First-principles data

CoCu7 (P21/m) by MACE-MPA-0 (machine-learned potential) -> G_VRH 51.64 GPa, modulus of elasticity (Hill average) 137.6 GPa, isotropic Poisson ratio (VRH) 0.332, polycrystalline P-wave velocity 4.832 km s⁻¹, S-wave velocity of the polycrystalline material 2.423 km s⁻¹, elastic-constant Debye temperature T_D 354.5 K
MnIrCoAl (F-43m) by hybrid DFT (HSE06) -> computed VBM–CBM gap 0.00 eV
Ca4IrO6 (R-3c), indium substitutional on iridium, 1 in 4 by optB88-vdW -> computed widest band gap in the vicinity of the Fermi level 2.676 eV, computed HOMO-LUMO energy gap ΔE_HL 0.000 eV
ordered Al0.5In0.5VO4 (C2/m) by DFT (PBEsol) -> static dielectric constant κ 9.4
Ga5BAs6 (P1), aluminum substitutional on boron, 1 in 4 by r2SCAN0 -> computed widest band gap in the vicinity of the Fermi level 2.190 eV, computed HOMO-LUMO energy gap ΔE_HL 2.190 eV
WSnS4 (P1) by hybrid DFT (HSE06) -> density of electronic states g(E) within roughly 0.4 eV on either side of the Fermi level 0.267 states/eV per atom
Ba2LaTaO6 (R-3), platinum substitutional on tantalum, 1 in 4 by DFT (PBEsol) -> net spin magnetic moment per cell 1 μB, maximum site-projected spin moment 0.372 μB
Cs2La2SnPbF12 (P3) by PET-MAD-S 1.6 (machine-learned potential) -> bulk modulus 48 GPa
WCr (P4/nmm), (001) surface, 18.0 Å film by HSE12s -> density of electronic states g(E) within roughly 0.2 eV on either side of the Fermi level 0.624 states/eV per atom
cubic perovskite CsSrF3, chlorine substitutional on fluorine, 1 in 21 by r2SCAN+D4 (remark: doubtful: it includes the strain energy of another functional's geometry) -> substitution energy E_sub 1.93 eV
NbRhAl2(110) surface (P4/mmm), 8.3 Å film by DFT (r2SCAN) -> γ_surf 2.05 J m⁻²
Sc6NiGa5 (Cmmm) by PET-OMat-S (machine-learned potential) -> softest optical mode frequency at q = 0 (negative if unstable) -56.81 cm^-1
Mg5Se2S2Te (Cm) by PET-OMAD-S (machine-learned potential) -> ΔE_f -1.23 eV per atom
ordered AgZnAl0.25Ga0.75Te3 (P1) by PET-OMat-S (machine-learned potential) -> ΔE_f -0.35 eV per atom
La2Pt3NiSi4 (C222), arsenic substitutional on silicon (site 2 of 3), 1 in 12 by BEEF-vdW -> density of electronic states g(E) within roughly 0.4 eV on either side of the Fermi level 0.554 states/eV per atom
CdIn7Se8 (P-6m2), close pair by r2SCAN+D3(BJ) (remark: doubtful) -> E_int of the pair (< 0 for attraction) -0.559 eV
WMoSeTe3 (Pmn21), sheet, 1 layer by r2SCAN+rVV10 (remark: doubtful) -> E_vac − E_CBM 4.00 eV
PtNb2Te6 (C2/m), atomically thin sheet, 2 layers by r2SCAN+rVV10 -> work function 4.80 eV
TiAl3-type TaNi3(100) surface, 5.4 Å film by hybrid DFT (HSE06) -> work function 4.46 eV
Nb3WMo4 (P4/mmm), vanadium substitutional on tungsten, 1 in 4 by TM -> density of electronic states g(E) within roughly 0.4 eV on either side of the Fermi level 0.621 states/eV per atom
GeSiO4 (Cmmm), Br substituting for O (next to 1 Ge and 2 Si), 1 in 16 by MACE-MPA-0 (machine-learned potential) -> substitution energy E_sub 6.07 eV
Y2Sc2Ag7Hg (P1) by GAM (remark: doubtful: it includes the strain energy of another functional's geometry) -> ΔE_f -0.01 eV per atom
KLaTi2O6 (P4/mmm), antimony substitutional on titanium, 1 in 8 by DFT (PBEsol) (remark: doubtful: two programs disagree under PBEsol) -> substitution energy E_sub 6.10 eV
Ba2Zn (I4/mmm) by r2SCAN+SOC -> density of electronic states g(E) within roughly 0.2 eV on either side of the Fermi level 0.994 states/eV per atom, average electron speed at the Fermi level 4.208 10⁵ m/s